compound	space group	case	method	remark	result
trigonal ordered CuIn₀.₅Al₀.₅O₂	P3̄m1	-	GGA-PBE	-	density 5.654 g/cm³; mean distance to the nearest neighbour 1.920 Å; lattice constant a 3.111 Å; lattice constant c 11.67 Å; mean distance from the In site to its 6 nearest neighbours 2.156 Å
ordered In₂S₀.₅SeTe₁.₅	-	isolated sheet, in the unit cell of Sb₄SSe₂Te₃	HSE06@PBE	doubtful	ionization energy 4.6 eV
PdPtSe₂S₂	-	isolated sheet	HSE06@PBE	-	computed band gap 2.1 eV
hexagonal Ti₃Co₃Si₂Ge	P6̄	biaxial ε_∥ = -2%, (0001) plane	CHGNet 0.3.0 (machine-learned potential)	-	energy relative to the unstrained cell 5.584 meV/atom; mean in-plane stress, positive in tension -3.419 GPa
CsGeBr3	Pm-3m	on the lattice of CsSnBr3	PBEsol0	-	computed band gap 2.6 eV
orthorhombic NbTi₃Si₂Ge₂	Pmmm	pressurized to 7.5 GPa	PET-OMat-S (machine-learned potential)	-	volume 15 Å³ per atom
GeSi3	Cmcm	+1.5% uniaxial strain along [001]	GGA-PBEsol	-	computed smallest direct gap 0.414 eV
trigonal TiSi₃O₈	P3m1	biaxial ε_∥ = +3%, (101̄0) plane	optB88-vdW	-	hole mass (harmonic mean over directions) 1.420 m_e